DFT results

Calculations on NbMo₄Si (Amm2) (+2% uniaxial strain along [001]) with HISS yield a lowest optical-branch frequency at the BZ center (negative for an imaginary mode) of 120.4 cm^-1. Calculations on ordered MgSnP₁.₅As₀.₅ (C2) (+0.75% biaxial strain in the (001) plane) with DFT (r2SCAN) yield a lowest optical-branch frequency at the BZ center (negative for an imaginary mode) of 83.63 cm^-1. With DFT (r2SCAN), we obtain for ScVN₂ (R3̄m) a lowest optical-branch frequency at the BZ center (negative for an imaginary mode) of 205.7 cm^-1. With DFT-PBEsol, we obtain for BaCuInSi₂ (I4̄m2) (on the lattice of BaCuAlSi2) a lowest optical-branch frequency at the BZ center (negative for an imaginary mode) of 36.29 cm^-1. Calculations on Cu₂GeS₃ (Imm2) with DFT-PBEsol yield a lowest optical-branch frequency at the BZ center (negative for an imaginary mode) of 68.05 cm^-1. Calculations on Ti₂WIn (P4/mmm) (+2% uniaxial strain along [110]) with DFT-PBEsol yield a lowest optical-branch frequency at the BZ center (negative for an imaginary mode) of 117.1 cm^-1. Calculations on H₂InCl₅ (P1) with r²SCAN+D3(BJ) yield a lowest optical-branch frequency at the BZ center (negative for an imaginary mode) of 47.52 cm^-1. Calculations on CuCdAlTe₃ (Cm) with DFT-PBEsol yield a lowest optical-branch frequency at the BZ center (negative for an imaginary mode) of 39.86 cm^-1. Calculations on Pb₂AlNbO₆ (I4/m) with hybrid DFT (HSE06) yield a lowest optical-branch frequency at the BZ center (negative for an imaginary mode) of -29.36 cm^-1. Calculations on CaAgSeCl (R3̄m) (-1.5% biaxial strain in the (0001) plane) with MACE-MPA-0+D3(BJ) (machine-learned potential) yield a lowest optical-branch frequency at the BZ center (negative for an imaginary mode) of 48.17 cm^-1. With DFT (r2SCAN), we obtain for Mg2Zn3STe4 (R3m) (+1% biaxial strain in the (11-20) plane) a lowest optical-branch frequency at the BZ center (negative for an imaginary mode) of 30.56 cm^-1, an orientationally averaged electronic relative permittivity εr,∞ of 6.365 and an orientationally averaged refractive index in the long-wavelength limit of 2.523. Calculations on TaPdCu₄ (F4̄3m) with PET-OMat-S (machine-learned potential) yield a lowest optical-branch frequency at the BZ center (negative for an imaginary mode) of 88.93 cm^-1.